monoclinic SnSe₃ (space group P2₁/m), (100) face, t_film = 11.2 Å
functional: DFT (PBEsol)
valence band maximum below the vacuum level: 4.72 eV

Sc2SiSe (space group R-3m), (11-20) surface, 3.8 Å film
functional: DFT (PBEsol)
valence band maximum below the vacuum level: 4.31 eV

SrSiAs₂O₈, (100)-oriented slab, about 12 Å thick, orientation given in the ordered crystal's axes, with selenium in place of the outermost oxygen
functional: HISS
valence band maximum below the vacuum level: 7.29 eV

orthorhombic Na₅InO₄ (space group Pmmn), (010) face, t_film = 11.4 Å
functional: hybrid DFT (HSE06)
valence band maximum below the vacuum level: 4.43 eV

Fr2RbSb (space group P63/mmc), (0001) surface, 12.0 Å film
functional: r2SCAN+D3(BJ)
valence band maximum below the vacuum level: 1.82 eV

trigonal MgZn₃S₃Se (space group P3m1), (11-20) face, t_film = 9.7 Å
functional: hybrid DFT (HSE06)
valence band maximum below the vacuum level: 6.54 eV

orthorhombic ScOBr (space group Pmmn), free-standing 2D crystal, layer count 2
functional: r2SCAN+D3(BJ)
valence band maximum below the vacuum level: 7.61 eV

orthorhombic MoReS₂Te₂ (space group Imm2), (110) face, t_film = 10.0 Å
functional: DFT (LDA)
valence band maximum below the vacuum level: 4.83 eV

monoclinic ScInGa₂N₄ (space group C2/m), (010) face, t_film = 6.3 Å
functional: hybrid DFT (HSE06)
valence band maximum below the vacuum level: 4.88 eV

orthorhombic HfTi₂GeO₈ (space group Immm), (001) face, t_film = 9.8 Å
functional: r2SCAN+D3(BJ)-ATM
valence band maximum below the vacuum level: 7.33 eV

KScSe₂, (11-20)-oriented slab, about 14 Å thick, orientation given in the ordered crystal's axes, with rubidium in place of the outermost potassium
functional: hybrid DFT (HSE06)
valence band maximum below the vacuum level: 4.53 eV

Sn₄GeS₅Se₅, neutral Se-on-S antisite defect (site 4 of 5) in a sheet, 30 atoms/cell
functional: DFT (LDA)
remark: doubtful
valence band maximum below the vacuum level: 6.43 eV

PdSeO₃, free-standing 2D crystal
functional: DFT (r2SCAN)
valence band maximum below the vacuum level: 5.12 eV

Pt2S3Se (space group C2/m), sheet, 2 layers
functional: DFT (LDA)
valence band maximum below the vacuum level: 5.93 eV

trigonal NaLiZnTe₂ (space group P3m1), (11-20) face, t_film = 11.0 Å
functional: r2SCAN+SOC
valence band maximum below the vacuum level: 4.96 eV

BaGeOsO6 (space group P312), (11-20) surface, 7.7 Å film
functional: DFT (r2SCAN)
valence band maximum below the vacuum level: 5.81 eV

monoclinic In₆PSb₅ (space group C2), (100) face, t_film = 13.6 Å
functional: DFT (PBEsol)
valence band maximum below the vacuum level: 4.59 eV

RaAs2O6 (space group P-31m), (10-11) surface, 10.4 Å film
functional: BEEF-vdW
valence band maximum below the vacuum level: 6.84 eV

rhombohedral Hg₂Zn₃Se₄Te (space group R3m), (010) face, t_film = 8.4 Å
functional: MS-B86bl
valence band maximum below the vacuum level: 5.36 eV

monoclinic PoHgSe₂ (space group C2/m), free-standing 2D crystal, layer count 1
functional: HSEsol
valence band maximum below the vacuum level: 5.91 eV

triclinic HgTeCl (space group P-1), free-standing 2D crystal, layer count 2
functional: mBEEF
valence band maximum below the vacuum level: 5.74 eV

ZrSnS4 (space group C2/c), sheet, 2 layers
functional: DFT (LDA)
valence band maximum below the vacuum level: 6.88 eV

monoclinic In₃Ga₂PAs₄ (space group Cm), (010) face, t_film = 4.2 Å
functional: DFT (r2SCAN)
valence band maximum below the vacuum level: 5.44 eV

monoclinic CaOCl (space group C2/m), free-standing 2D crystal, layer count 2
functional: HISS
valence band maximum below the vacuum level: 9.22 eV

KNaGe₂As₂, (11-20)-oriented slab, about 8 Å thick, with lithium in place of the outermost sodium
functional: DFT (PBEsol)
remark: doubtful: the cells may differ in a second way, such as a distortion that only some of them made, so their differences needn't come from the stated change
valence band maximum below the vacuum level: 3.06 eV

Cd3Zn2Te5 (space group I-4m2), (100) surface, 6.7 Å film
functional: DFT (r2SCAN)
valence band maximum below the vacuum level: 5.40 eV

LiO₂Cl, S-for-Cl substitution in a sheet, 1 in every 8 substituted
functional: DFT (PBEsol)
remark: doubtful
valence band maximum below the vacuum level: 4.27 eV

monoclinic Pb₅SnTe₆ (space group C2/m), (010) face, t_film = 20.4 Å
functional: WC
valence band maximum below the vacuum level: 4.35 eV

monoclinic Hf₃Zr₂SSe₉ (space group Cm), free-standing 2D crystal, layer count 2
functional: rVV10
valence band maximum below the vacuum level: 5.72 eV

monoclinic KAuS₃ (space group C2/c), (001) face, t_film = 13.8 Å
functional: HISS
valence band maximum below the vacuum level: 5.79 eV

rhombohedral CrS₂ (space group R3m), free-standing 2D crystal, layer count 1
functional: HISS
valence band maximum below the vacuum level: 6.47 eV

KTaN2 (space group I-42d), (110) surface, 6.1 Å film
functional: DFT (PBEsol)
valence band maximum below the vacuum level: 3.47 eV